Simulation summary

## Ba₂TlInSb₂ (space group No. 8)
PBEsol results
longitudinal sound velocity vl (polycrystalline): 2.974 km s⁻¹
shear sound speed (polycrystalline): 1.681 km s⁻¹
ΘD (elastic): 167.5 K